| Compound | Symmetry | Case | Method | Remark | Result |
|---|---|---|---|---|---|
| RhIr5Hf6 | P-1, no. 2 | neutral missing Ir atom (next to 7 Hf and 4 Ir), 24 atoms per supercell | AM05 | - | density of states within about 0.4 eV of the Fermi level 0.506 states/eV per atom |
| GaZnMg6 | Amm2, no. 38 | neutral missing Mg atom (site 2 of 4), pure-element reservoirs, 32-atom supercell | DFT (PBEsol) | - | formation energy 0.5 eV |
| RuSr2LiO6 | Fm-3m, no. 225 | neutral missing Sr atom, 40 atoms per supercell | DFT (PBEsol) | - | density of states within about 0.4 eV of the Fermi level 0.397 states/eV per atom |
| W7Mo2Nb12Hf7C21 | R3, no. 146 | far configuration | r2SCAN+SOC | - | density of states within about 0.4 eV of the Fermi level 0.292 states/eV per atom |
| Fe3W2P | P63/mmc, no. 194 | (10-10) face, 4.1 Å slab | DFT (PBEsol) | - | net magnetic moment 0.7 μB per atom |
| Cu2NiPd | R-3m, no. 166 | (11-20) face, 6.5 Å slab | v2-sregTM | - | net magnetic moment 0.1 μB per atom |
| Rh3Ca2P | R-3m, no. 166 | Ni dopant on a Rh site, site fraction 1/12 | SCAN+rVV10 | - | density of states within about 0.4 eV of the Fermi level 0.464 states/eV per atom |
| PtFeRuV | Pmmm, no. 47 | Au dopant on a Pt site, site fraction 1/8 | BEEF-vdW | doubtful: it includes the strain energy of another functional's geometry | substitution energy 1.1 eV |
| Pt2RhGe4 | C2/m, no. 12 | - | r2SCAN meta-GGA | - | lattice constant a 12.22 Å; lattice constant b 3.428 Å; lattice constant c 6.260 Å; density 11.04 g/cm³; mean distance to the nearest neighbour 2.502 Å; β of the conventional cell 116.0 ° |
| HgCdMg3SeTe4 | P1, no. 1 | - | TASK | - | computed band gap 2.7 eV |
| Zn2SiO4 | I-42m, no. 121 | (100) face, 9.4 Å slab | MACE-MPA-0 (machine-learned potential) | - | surface energy 0.8 J/m² |
| Zr4S2Se5Te | P3m1, no. 156 | O dopant on a S site (site 1 of 2), site fraction 1/6 | rVV10 | - | substitution energy -2.1 eV |